First-principles data

Q: What does r²SCAN+rVV10 give for W(CO)6 adsorbed on bare α-quartz SiO2(0001), closed by siloxane bridges (coverage 0.70 per nm², intact)?
A: The shortest nonbonded O···Si distance between adsorbate O and surface Si is 3.25 Å.

Q: What does optB88-vdW//rev-vdW-DF2 give for loss of one I atom from adsorbed SiI3CH3 to the surface, forming SiI2CH3* and I*, on Si-terminated TaSi2(10-12) (remark: not checked against measurements; the surface itself rearranges)?
A: The surface reaction energy ΔE, each adsorbate in its own cell is -1.41 eV.

Q: What does HSE06-D3(BJ)//r²SCAN+rVV10 give for the reaction In(CF3COO)* + CF3COOH(g) → In(CF3COO)2* + H* (on O) at a top In atom (originally bonded to 5 O) on clean (111) surface of bixbyite In2O3 (periodic surface cell, 1.78 nm² in area) (remark: not checked against measurements; a state may be metastable)?
A: The ΔE of ligand uptake is -1.06 eV.

Task: estimate the HSE result for one added water molecule (whole or as two hydroxyls) in amorphous In-Ga-Zn oxide (In:Ga:Zn = 2:1:2) (at a site beside a void where it rests at charge 0 as two hydroxyls, with O bonded to Zn at 2.09 Å, In at 2.25 Å, In at 2.29 Å, and O bonded to Zn at 1.95 Å, In at 2.30 Å, Fermi level at the conduction band minimum, against water vapour) (remark: a learned potential made the glass; not checked against measurements, and a related check on crystals missed; without dispersion; one site in one model).
Answer: formation energy in charge state 0 -1.14 eV

Q: What does a collision-limit estimate on CCSD(T)//PBE0-D3(BJ) with Lindemann falloff give for the gas-phase reaction Rh(EtCp)(chd) → Rh(chd) + EtCp (chd: 1,3-cyclohexadiene) (remark: not checked against measurements; a structure keeps a stray imaginary mode)?
A: The log k upper limit (base 10, k in s⁻¹) at 300 °C and 100 Pa N2 is -21.7.

Q: What does LC-ωPBE-D3(BJ)/SMD//B3LYP-D4 give for the cleavage of the Si–N bond of the silicon nitride cluster model Si(NHSiH3)2(OH)-NHSiH3 by HF in aqueous solution (1 M etchant, 3 more waters treated explicitly, associative channel, distinct from the lowest-lying path found) (remark: this method missed its lab check; ωB97M-V's Si-N barriers are far below those from measured etch rates)?
A: The ΔG‡(25 °C, largest rise from reactants or any earlier minimum) is 56.4 kJ/mol.

Q: What does ωB97X-D3(BJ) give for the gas-phase abstraction Pt(MeCp)(CH3)3 + OH → Pt(cyclo[C(CH2)CHCHCHCH])(CH3)3 + H2O?
A: The Hirshfeld charge of Pt in the first product is 0.49 e, the length of the newly formed O–H bond in the second product is 0.96 Å, the O-H Mayer BO (bond formed, product 2) is 1.00 and the q_Hirshfeld(O) in product 2 is -0.33 e.

Task: estimate the r²SCAN result for AlN in the wurtzite structure with 12.5% Mg and 12.5% Zr cation substitution and with doped and dopant-free cation planes alternating along c (relaxed lattice, Al36Mg6Zr6N48 simulation cell, single ferroelectric domain) (remark: not checked against measurements).
Answer: stress-form piezoelectric constant (e33) 1.72 C/m², stress-form piezoelectric constant (e31) -0.59 C/m², stress-form piezoelectric constant (e15) -0.36 C/m² and e31,f piezoelectric coefficient of a substrate-clamped film -1.27 C/m²

Task: estimate the r²SCAN+rVV10 on rev-vdW-DF2 geometries result for an ordered monolayer of the alkene C4H8 (Ge-H* + R-CH=CH2 → Ge-CH2CH2R*, R = ethyl) on (2×1)-reconstructed Ge(100) surface with each dimer atom capped by a single H (1-molecule cell, 3.13 molecules/nm²) (remark: this kind of calculation missed its lab check; such changes were mostly too negative).
Answer: ΔΦ (vacuum level shift, no band bending) -0.65 eV

Q: What does LAK give for B3Ru2 (P6_3/mmc) (remark: not checked against measurements)?
A: The a-axis ρ₀λ figure of merit in the constant-mean-free-path approximation is 13.3 ×10⁻¹⁶ Ω m², the resistivity–mean free path product for transport along c, constant-λ approximation is 19.3 ×10⁻¹⁶ Ω m² and the ρλ averaged over directions at constant λ is 14.8 ×10⁻¹⁶ Ω m².

Q: What does HSE06 on r²SCAN+rVV10 geometries give for a freestanding (001)-oriented tetragonal HfO2 (P42/nmc) thin film with a thickness of 8 cation layers (orientation given for a 3.6 × 3.6 × 5.2 Å bulk cell, uncapped film at its equilibrium in-plane lattice constants, areas referred to the as-cut film) (remark: not checked against measurements; the film left that phase as it relaxed, and what it became depends on the search)?
A: The surface excess energy per unit area relative to the parent crystal, averaged over both sides is 0.768 J m⁻², the energy with respect to the bulk monoclinic (P21/c) phase is 307.1 meV per cation and the magnitude of the vacuum potential step across the slab is 0.00 eV.

Task: estimate the RPBE ΔSCF on r²SCAN+rVV10 geometries result for a surface Co atom (bonded to 7 Si, and to Si of the adsorbate; 0.4 Å below the adsorbate-free surface's top heavy atom) beside intact adsorbed SiH2(NMe2)2 on bare CoSi2(111), ending in a Si-Co-Si trilayer (coverage 0.91 per nm²) (remark: its lab check passed, but had no case like this; partly dissociated, with a bond stretched by over 18%; its calibration, in a metal, may not carry over).
Answer: Co 2p3/2 binding energy (referenced to the Fermi level, calibrated to one measured line) 778.69 eV

Task: estimate the GGA-PBEsol result for the P21/c monoclinic phase of ZrO2 with Si dopants occupying 12.5% of cation sites (relaxed lattice parameters and positions (zero stress), one Zr28Si4O64 SQS, no configurational averaging) (remark: not checked against measurements; a more distorted form of the stress-free monoclinic phase is lower).
Answer: average ion-clamped dielectric constant ε∞ 5.13

Task: estimate the r²SCAN result for Sr-doped polar orthorhombic Hf0.5Zr0.5O2 (Pca2₁) with Sr on 6.25% of cation sites and charge-compensating vacancies on 3.12% of O sites (relaxed lattice parameters and positions (zero stress), one Hf15Zr15Sr2O62 SQS, no configurational averaging) (remark: not checked against measurements).
Answer: average ion-clamped dielectric constant ε∞ 4.75

Task: estimate the r²SCAN+rVV10//rev-vdW-DF2 result for the reaction Ru(CO)* → Ru* + CO* on Ru(0001) precovered with 9.8 CO per nm² (slab area 1.02 × 10⁻¹⁴ cm² per cell) (remark: the same calculation in rev-vdW-DF2 missed its lab check on clean surfaces' barriers; only an estimate, as no saddle converged).
Answer: transition-state destabilization relative to the clean surface, both energies referenced to the gas (positive = less stable) 0.88 eV

Q: What does transition-state theory on PBE0-D3(BJ) give for the gas-phase reaction BCl2(NEt2) → BHCl2 + EtN=CHMe (remark: not checked against measurements)?
A: The log10 of the high-pressure-limit unimolecular rate constant k∞ in s⁻¹ at 200 °C is -13.4, the log10 of the high-pressure-limit unimolecular rate constant k∞ in s⁻¹ at 300 °C is -8.7 and the log10 of the high-pressure-limit unimolecular rate constant k∞ in s⁻¹ at 400 °C is -5.3.

Q: What does harmonic transition-state theory on optB88-vdW//rev-vdW-DF2 give for the O-transfer step from adsorbed CH2C(O)CHN(CH2)CH2O to the Cu(111) surface, CH2C(O)CHN(CH2)CH2O* → CH2N(CH2)CHC(CH2)O* + O* (remark: the same calculation in rev-vdW-DF2 missed its lab check on barriers)?
A: The log10 k_fwd (s⁻¹) at 200 °C is 6.4, the log10 k_fwd (s⁻¹) at 300 °C is 7.5, the log10 k_fwd (s⁻¹) at 400 °C is 8.3 and the log10 kb (s⁻¹ per site, unit coverages) at 300 °C is 11.6.

Task: estimate the r²SCAN ΔSCF result for the O–O complex (O_i–O_i) in diamond cubic Si (Fd-3m) (charge 0, atom: Si with 2 O at 1.62 Å and 2 Si at 2.30 Å, 1.6 Å from the defect) (remark: such values missed their lab check; one k-point can split like atoms by about 0.3 eV; the frozen core may make Si's shifts 10 to 20% too large; r2SCAN's shift here is over 25% off that measured for like bonds).
Answer: Si 2p binding energy shift with respect to the pristine bulk 1.10 eV, initial-state component of the silicon 2p XPS chemical shift, referenced to the defect-free host 0.45 eV and ΔEB(Si 2p) due to final-state effects (vs. the pristine host) 0.65 eV

Task: estimate the r²SCAN+rVV10 result for single Ni atom on freestanding 1H-phase WS2 monolayer with two S vacancies on opposite faces at nearest sites (remark: not checked against measurements).
Answer: ΔE‡ for passage through the sheet, relative to the landing site 2.70 eV

Task: estimate the HSE result for interstitial O in amorphous In-Ga-Zn-O with an In:Ga:Zn atomic ratio of 5:1:6 (at a site where it rests at charge 0 as a peroxide ion, with O bonded to In at 2.24 Å, In at 2.31 Å, Zn at 2.42 Å, and O bonded to In at 2.20 Å, In at 2.31 Å, In at 2.35 Å) (remark: a learned potential made the glass; not checked against measurements, and a related check on crystals missed; a single hole may be bound too weakly; one site in one model).
Answer: charge-state transition level (1-/0) under the CBM -0.01 eV, charge-state transition level (2-/1-) under the CBM 1.21 eV, charge-state transition level (1-/0) referenced to the VBM 2.19 eV and charge-state transition level (2-/1-) referenced to the VBM 0.96 eV

Task: estimate the B3LYP-D4/C-PCM result for the third intermediate in the aqueous cleavage of the Ge-O bond of GeCl3-OGeH3 (a cluster model of GeO2) by H2O2 (keeping its O-O bond) (3 further explicit waters, etchant at 1 mol/L, associative path; at this point: adduct).
Answer: Ge-O bond distance (bond to the leaving group) 1.977 Å

Task: estimate the r²SCAN+rVV10 on rev-vdW-DF2 geometries result for an ordered monolayer of the thiol C12H23F3S (R-SH → RS* + H*, R = 12,12,12-trifluorododecyl, H* on a surface anion) on clean Cu2O(111) (2-molecule cell, 2.15 molecules/nm²) (remark: this kind of calculation missed its lab check; such changes were mostly too negative; a non-stoichiometric surface may be more stable; includes a rearrangement of the surface).
Answer: ΔΦ (vacuum level shift, no band bending) -0.42 eV

Q: What does LAK on r²SCAN geometries give for a Zn atom (bonded to 4 O; 3.72 Å from the defect) at interstitial H (charge -1; as a hydroxyl; nearest metals Ga at 2.5 Å, Zn at 2.5 Å, In at 2.6 Å, In at 2.6 Å and Zn at 3.3 Å) in non-crystalline InGaZnO4 formed by cooling at 3 kelvin per picosecond (remark: such values missed their lab check; a learned potential made the glass; it may ionize in a larger cell; metals trap two of the electrons, and in HSE06 such forms are almost never as stable as charge +1)?
A: The ⁶⁷Zn quadrupole coupling C_Q (eQV_zz/h) is 16.3 MHz.

Q: What does ωB97M-V//ωB97X-D3(BJ) give for gaseous triaz (name: the neutral radical of the 1,3-diisopropyltriazenido ligand)?
A: The adiabatic ionization energy is 6.58 eV and the adiabatic electron affinity is 1.87 eV.

Q: What does ωB97M-V//PBE0-D3(BJ) give for the gas-phase reaction SeH(nPr) → SeH2 + propene (remark: not checked against measurements)?
A: The single-step barrier height in enthalpy at 298 K is 275.7 kJ/mol, the ΔG^‡ for one step at 298 K, 1 bar is 273 kJ/mol, the ΔG^‡ for one step at 500 K, 1 bar is 271 kJ/mol and the ΔG^‡ for one step at 700 K, 1 bar is 268 kJ/mol.

Task: estimate the optB88-vdW//rev-vdW-DF2 result for AlH(CH3)2* → AlH(CH3)* + CH3* on CH3-precovered, Al-terminated θ-CuAl2(001) (6.8 CH3/nm²) (slab area 1.46 × 10⁻¹⁴ cm² per cell) (remark: the same calculation in rev-vdW-DF2 missed its lab check on clean surfaces' barriers; the saddle has no imaginary mode on a rigid slab; the surface itself rearranges; the layer rearranges into a higher form than its reference, and a lower one may exist).
Answer: Ea,app (from the gas-phase reactant) -0.21 eV and transition-state destabilization relative to the clean surface, both energies referenced to the gas (positive = less stable) 1.13 eV

Task: estimate the DD-RSH-CAM result for Sb on C's site in B4C (Cm) (on the 2a site with 6 B neighbours at a mean 1.74 Å) (remark: this method missed its lab check).
Answer: charge-state transition level (1-/1+) referenced to the VBM 2.98 eV and charge-state transition level (1-/1+) under the CBM 1.03 eV

Task: estimate the RPBE//r²SCAN+rVV10 result for the etch step *AgBr + *Br → AgBr2(g) (the Ag is an adatom, and takes Br from the terrace) on Ag(111) with 3.5 Br per nm² on its terrace (1.15 nm² cell) (remark: not checked against measurements; another form of the site takes a further ligand with no barrier; the open-shell product is less sure).
Answer: overall energy barrier, desorption included (largest energy rise from any state to any later state) 1.48 eV

Q: What does r²SCAN+rVV10 give for a freestanding (110)-oriented tetragonal Hf0.5Zr0.5O2 (P42/nmc) thin film with a thickness of 6 cation layers (indexed using lattice parameters 3.6, 3.6 and 5.2 Å, alternating planes of hafnium and zirconium, uptake of 3 H2O per 26 Å² cell on each face) (remark: this method missed its lab check)?
A: The surface formation energy (mean of both faces, relative to the crystal and free H2O at 0 K) is -0.6 J m⁻² and the average adsorption energy E_ads per H2O molecule, referenced to the clean slab (negative if favourable) is -1.539 eV.

Q: What does rev-vdW-DF2 give for the reaction Mo(acac)2* + H* → Mo(acac)* + Hacac* on Mo(321) (Hacac: acetylacetone (enol), acac: acetylacetonate) (remark: this method puts whole depositions too far uphill)?
A: The surface reaction energy ΔE, each adsorbate in its own cell is 0.52 eV.

Task: estimate the LDA on PBEsol geometries result for H randomly substituted for N in NW2 (I4_1/amd) (defect-to-lattice-site ratio 6.2:100, corresponding to 19% of the nitrogen positions).
Answer: DOS at EF 0.44 states/(eV atom)

Task: estimate the transition-state theory on rev-vdW-DF2//r²SCAN+rVV10 result for MoCl5 adsorbed on a full inhibitor layer of trimethoxy(propyl)silane (bound by Si(nPr)(OMe)3 → SiC6H15O3* + ½ H2; 1.8 per nm²) on Pt(111) (clean surface) (10 Pa gas pressure, 1.67 nm² cell) (remark: not checked against measurements; it binds more strongly between the inhibitors; the adsorbed precursor is ionized, so this holds only at about one per cell; with estimated vibrations).
Answer: lg θeq for molecular adsorption at 400 °C, with no reactions considered -5.5